Computed values

* HfS3Se3Zr2 [Cm], freestanding sheet, 1 monolayer: rev-vdW-DF2 (remark: doubtful) electron affinity 5.3 eV
* At5Cs2Li3 [C2/m], (010) surface plane, thickness t = 9.6 Å: r2SCAN meta-GGA electron affinity 2.0 eV
* PtSeTe [P-3m1], sheet, 1 layer: vdW-DF-C09 electron affinity 5.0 eV
* AlCl6Fr2K [Fm-3m], (110) surface plane, thickness t = 7.5 Å: N12-SX electron affinity 1.8 eV
* LuO3V perovskite, (100) surface plane, thickness t = 11.1 Å: r2SCAN meta-GGA electron affinity 3.3 eV
* Ag4SiO4 (silver orthosilicate) [P42/n], (001) surface plane, thickness t = 7.0 Å: HSE06 hybrid DFT electron affinity 5.6 eV
* Hf3ZrS8 [R-3m], sheet, 1 layer: rev-vdW-DF2 electron affinity 5.4 eV
* AlGaSSe2 [Cc], (010) surface plane, thickness t = 11.5 Å: HSE12s+SOC electron affinity 3.6 eV